crystal	space group	case	functional	remark	result	measured
zinc tin trioxide(100) slab	C2/m	film thickness 6.3 Å	DFT (PBE)	-	conduction band minimum below the vacuum level 5.61 eV	-
niobium tungsten molybdenum sulfide (NbWMoS6)	Cm	nanosheet, 1L nanosheet	PBE+D3(BJ)	-	E_form -0.95 eV atom⁻¹	-
tantalum niobium nitride (Ta2NbN3)	P-62c	-	PET-MAD-S 1.6 (machine-learned potential)	-	E_form -1.30 eV atom⁻¹	-
ordered Hf0.5Ti0.5S2	Pc	neutral Hf_Ti center, 24-atom simulation cell	hybrid DFT (HSE06)	-	calculated maximum gap around the Fermi energy 1.466 eV; calculated highest occupied to lowest unoccupied eigenvalue gap 1.466 eV	-
gallium(III) arsenide(110) slab	-	film thickness 16.3 Å	HSE06@PBE	-	calculated smallest direct gap 1.253 eV	bulk GaAs (F-43m): band gap = 1.43 eV (bulk)
thortveitite-type indium digermanate(110) slab	C2/m	film thickness 15.7 Å	HSE06@PBE	-	calculated bandgap energy 3.44 eV	bulk In2Ge2O7 (C2/m): band gap = 4.43 eV
ordered Ga3Al6P1.5As6.5Si	P31m	close dopant pair	DFT (PBE)	doubtful: it includes the strain energy of another functional's geometry	pairwise interaction energy ΔE_int (positive = repulsive) -0.253 eV	-
wurtzite gallium(III) antimonide(10-10) slab	-	film thickness 14.9 Å	hybrid DFT (HSE06)	-	conduction band minimum below the vacuum level 3.77 eV	GaSb (F-43m): electron affinity = 4.03 eV
CaH2	Fm-3m	(110) surface, 5.7 Å film	DFT (PBEsol)	-	ionization potential (IP) 3.12 eV	-
CuPt-ordered In0.5Ga0.5Sb	-	neutral v_In center, supercell size: 28 atoms, reference: pure elements	DFT (PBE)	-	E_f 2.11 eV	-
calcium palladium arsenide (CaPd2As2)	I4/mmm	(100) slab, film thickness 6.4 Å	DFT (PBEsol)	-	E_surf 0.94 J/m2	-
Ge1 N4 Si2	P1	neutral v_N center (site 6 of 16), 28-atom simulation cell	LAK	-	total magnetic moment per cell 1 μB; largest atomic spin magnetic moment 0.252 μB	-